r²SCAN+rVV10 gives a free-standing (101) film of 6 cation layers cut from tetragonal (P42/nmc) ZrO2 (indexed on a 3.6 × 3.6 × 5.2 Å cell, with 2 H2O taken up on each face, doped with 2 N for O and 1 O vacancy per 45 Å² cell, dopants in the second cation layer) (remark: not checked against measurements; includes a lasting rearrangement of the host; sensitive to the arrangement of H) a vacuum-level offset of the doped film minus that of the undoped film (dopant-side face relative to the opposite face) of -0.53 eV.
PBEsol on r²SCAN+rVV10 geometries gives a freestanding (-111)-oriented monoclinic HfO2 (P21/c) thin film with a thickness of 6 cation layers (with 2 H2O taken up on each face, doped with 1 Al for Hf and 1 interstitial H per 44 Å² cell, dopants in the second cation layer) (remark: not checked against measurements; sensitive to the arrangement of H) a vacuum-level offset of the doped film minus that of the undoped film (dopant-side face relative to the opposite face) of -0.13 eV.
r²SCAN on r²SCAN+rVV10 geometries gives a free-standing (001) film of 6 cation layers cut from polar orthorhombic (Pca21) Hf0.5Zr0.5O2 (polar axis c, Hf and Zr in alternate planes, 1×2 cell, with 2 × (OH⁻ added on the positive face and H⁺ added on the negative face), doped with 1 Ce for Hf per 53 Å² cell, dopants in the middle layers) (remark: not checked against measurements; sensitive to the arrangement of H; its sign can depend on which middle layer the dopants took) a doping-induced shift of the vacuum level at the positive polar face relative to that at the negative polar face of 0.14 eV.
r²SCAN on r²SCAN+rVV10 geometries gives an isolated slab with 6 metal-atom layers built from bulk ferroelectric Pca21 ZrO2 in the (111) orientation (polar axis c, with 1 × (OH⁻ added on the positive face and H⁺ added on the negative face), doped with 1 Ti for Zr per 46 Å² cell, dopants in the outermost cation layer at the polarization's positive face) (remark: not checked against measurements; sensitive to the arrangement of H) a doping-induced shift of the vacuum level at the positive polar face relative to that at the negative polar face of 0.10 eV.
PBEsol on r²SCAN+rVV10 geometries predicts that an isolated slab with 6 metal-atom layers built from bulk ferroelectric Pca21 HfO2 in the (001) orientation (polar axis c, 1×2 cell, with 2 × (OH⁻ added on the positive face and H⁺ added on the negative face), doped with 2 N for O and 1 O vacancy per 52 Å² cell, dopants in the outermost cation layer at the polarization's negative face) (remark: not checked against measurements; sensitive to the arrangement of H) has a doping-induced shift of the vacuum level at the positive polar face relative to that at the negative polar face of -1.14 eV.
PBEsol on r²SCAN+rVV10 geometries predicts that an isolated slab with 6 metal-atom layers built from bulk ferroelectric Pca21 Hf0.5Zr0.5O2 in the (100) orientation (polar axis along c, Hf and Zr occupying alternate planes, 1×2 surface supercell, bare, 2 In dopant(s) on Hf sites + 1 O vacancy per 51 Å², dopants in the central layers of the film) (remark: not checked against measurements; the doped film is only metastable; includes a rearrangement of a face; its sign can depend on which middle layer the dopants took) has a doping-induced change in the vacuum-level step (face with the higher undoped vacuum level minus face with the lower) of -0.33 eV.
r²SCAN+rVV10 gives a freestanding (0001)-oriented film of wurtzite ZnO (P63mc, 7 cation layers thick) (2×2 cell, with 2 × (OH⁻ added on the positive face and H⁺ added on the negative face), doped with 1 Ga for Zn and 1 N for O per 36 Å² cell, dopants in the outermost cation layer at the polarization's negative face) (remark: not checked against measurements; sensitive to the arrangement of H) a doping-induced shift of the vacuum level at the positive polar face relative to that at the negative polar face of 0.01 eV.
PBEsol on r²SCAN+rVV10 geometries predicts that an isolated slab with 6 metal-atom layers built from bulk ferroelectric Pca21 Hf0.5Zr0.5O2 in the (100) orientation (polar axis along c, Hf and Zr occupying alternate planes, 1×2 surface supercell, bare, 1 Zn dopant(s) on Hf sites + 1 O vacancy per 51 Å², dopants in the central layers of the film) (remark: not checked against measurements; the doped film is only metastable; includes a rearrangement of a face; its sign can depend on which middle layer the dopants took) has a doping-induced change in the vacuum-level step (face with the higher undoped vacuum level minus face with the lower) of 0.06 eV.
r²SCAN+rVV10 predicts that an isolated slab with 6 metal-atom layers built from bulk ferroelectric Pca21 Hf0.5Zr0.5O2 in the (111) orientation (polar axis c, Hf and Zr in alternating planes, 1×2 cell, with 2 OH⁻ on the positive face and 2 H⁺ on the negative face, doped with 2 Y for Hf and 1 O vacancy per 91 Å² cell, dopants in the middle layers) (remark: not checked against measurements; sensitive to the arrangement of H; its sign can depend on which middle layer the dopants took) has a doping-induced shift of the vacuum level at the positive polar face relative to that at the negative polar face of 0.07 eV.
LDA on r²SCAN+rVV10 geometries predicts that an isolated slab with 6 metal-atom layers built from bulk ferroelectric Pca21 ZrO2 in the (001) orientation (Ps ∥ c, 1×2, 2 OH⁻ added on the face the polarization points toward and 2 H⁺ on the opposite face, 1 Al for Zr with 1 F for O per 53 Å² cell, dopants in the first cation layer at the face the polarization points toward) (remark: not checked against measurements; sensitive to the arrangement of H) has a doping-induced shift of the vacuum level at the positive polar face relative to that at the negative polar face of -0.08 eV.
LDA on r²SCAN+rVV10 geometries gives an isolated slab with 6 metal-atom layers built from bulk ferroelectric Pca21 Hf0.5Zr0.5O2 in the (001) orientation (c polar axis, Hf and Zr ordered in alternate planes, 1×2 lateral cell, 2 pairs of OH⁻ (positive face) and H⁺ (negative face), 1 Mg at Hf sites plus 1 O vacancy per 53 Å² cell, dopants in the surface cation layer of the negative face) (remark: not checked against measurements; includes a lasting rearrangement of the host; sensitive to the arrangement of H) a doping-induced shift of the vacuum level at the positive polar face relative to that at the negative polar face of 0.06 eV.
PBEsol on r²SCAN+rVV10 geometries predicts that a free-standing (-111) film of 6 cation layers cut from monoclinic (P21/c) ZrO2 (with 2 H2O taken up on each face, doped with 1 La for Zr and 1 interstitial H per 44 Å² cell, dopants in the outermost cation layer) (remark: not checked against measurements; sensitive to the arrangement of H) has a vacuum-level offset of the doped film minus that of the undoped film (dopant-side face relative to the opposite face) of -0.63 eV.
r²SCAN+rVV10 gives a free-standing (001) film of 6 cation layers cut from polar orthorhombic (Pca21) Hf0.5Zr0.5O2 (polar axis c, Hf and Zr in alternate planes, 1×2 cell, with 2 × (OH⁻ added on the positive face and H⁺ added on the negative face), doped with 1 Ca for Hf and 1 O vacancy per 53 Å² cell, dopants in the middle layers) (remark: not checked against measurements; includes a rearrangement of a face; sensitive to the arrangement of H; its sign can depend on which middle layer the dopants took) a doping-induced shift of the vacuum level at the positive polar face relative to that at the negative polar face of -0.40 eV.
r²SCAN on r²SCAN+rVV10 geometries predicts that a free-standing (-111) film of 6 cation layers cut from monoclinic (P21/c) ZrO2 (with 2 H2O taken up on each face, doped with 1 Ge for Zr per 44 Å² cell, dopants in the outermost cation layer) (remark: not checked against measurements; sensitive to the arrangement of H) has a vacuum-level offset of the doped film minus that of the undoped film (dopant-side face relative to the opposite face) of -0.42 eV.
PBEsol on r²SCAN+rVV10 geometries predicts that an isolated slab with 6 metal-atom layers built from bulk ferroelectric Pca21 Hf0.5Zr0.5O2 in the (001) orientation (c polar axis, Hf and Zr ordered in alternate planes, 1×2 lateral cell, 2 pairs of OH⁻ (positive face) and H⁺ (negative face), 1 Be at Hf sites plus 1 O vacancy per 53 Å² cell, dopants in the surface cation layer of the negative face) (remark: not checked against measurements; includes a lasting rearrangement of the host; sensitive to the arrangement of H) has a doping-induced shift of the vacuum level at the positive polar face relative to that at the negative polar face of -0.27 eV.
r²SCAN on r²SCAN+rVV10 geometries gives a freestanding (0001)-oriented film of wurtzite AlN (P63mc, 7 cation layers thick) (2×2 lateral cell, 3 adsorbed OH⁻ on the positive polar face and 3 H⁺ on the negative one, 1 Ga on Al sites per 33 Å² in the first cation layer of the positive face) (remark: not checked against measurements; sensitive to the arrangement of H) a doping-induced shift of the vacuum level at the positive polar face relative to that at the negative polar face of 0.02 eV.
LDA on r²SCAN+rVV10 geometries predicts that a free-standing (-111) film of 6 cation layers cut from monoclinic (P21/c) Hf0.5Zr0.5O2 (Hf and Zr in alternate planes, with 2 H2O taken up on each face, doped with 1 Ti for Hf per 44 Å² cell, dopants in the middle layers) (remark: not checked against measurements; sensitive to the arrangement of H; its sign can depend on which middle layer the dopants took) has a doping-induced change in the vacuum-level step (face with the higher undoped vacuum level minus face with the lower) of 0.11 eV.